r2SCAN+rVV10 predicts that the ZrSeS/GaS vdW heterojunction has a binding energy of 13.0 meV/Å², a spacing of 3.41 Å and an interface dipole of 0.0663 eV.
r2SCAN+rVV10 predicts that a Zr₅Te₄(110)/hexagonal GaN(112̄0) stack has a shortest distance across of 2.11 Å and an interface dipole of -0.907 eV.
r2SCAN+rVV10 with HSE06 band edges gives a film of MgCl₂(0001) on CrCl₃(0001) a valence offset (film less substrate) of -0.544 eV and a conduction offset (film less substrate) of 2.55 eV.
r2SCAN with HSE06 band edges gives a film of Cu on Ga₂AsSb(110) (remark: this method failed a lab check: a barrier's change between two contacts on one III–V crystal; this method failed a lab check: a barrier's change between two nitrides or other such compounds on Si or Ge) an electron barrier of 0.133 eV and a hole barrier of 0.279 eV.